With GGA-PBEsol, we obtain for Ta₂NbSi₆ [C222] a volume of 14.3 Å^3/atom.
Calculations on ordered Hf₁.₅Zr₁.₅O [C2] (-1% biaxial strain parallel to (001)) with GGA-PBE yield a volume of 17.6 Å^3/atom.
With LDA, we obtain for D022 ZrAl₃ a volume of 16.9 Å^3/atom.
Calculations on YNbCoAu [Amm2] (+1.5% uniaxial deformation along [001]) with SevenNet-l3i5 (machine-learned potential) yield a volume of 19.2 Å^3/atom.
With GGA-PBEsol, we obtain for Y2Al3N5 [Immm] a volume of 11.0 Å^3/atom.
Calculations on Ga2InAl2N5 [R3m] (+1% biaxial strain in the (0001) plane) with GGA-PBE yield a volume of 10.2 Å^3/atom.
With GGA-PBEsol, we obtain for Sc2MgHfO6 [R-3] (at 3 GPa) a volume of 11.8 Å^3/atom.
Calculations on InAl₂ [I4/mmm] (at 4 GPa) with revPBE yield a volume of 19.2 Å^3/atom.
Calculations on Au₇Cu [C2/m] with GGA-PBEsol yield a volume of 16.7 Å^3/atom.
Calculations on Ge₂SnTiO₆ [P4/mmm] with GGA-PBEsol yield a volume of 12.1 Å^3/atom.
Calculations on AuInCr₄Se₈ [F-43m] with GGA-PBEsol yield a volume of 21.4 Å^3/atom.
Calculations on ordered PbSe₀.₅S₀.₅ [P4/mmm] (+1.6% uniaxial deformation along [001]) with GGA-PBE yield a volume of 29.0 Å^3/atom.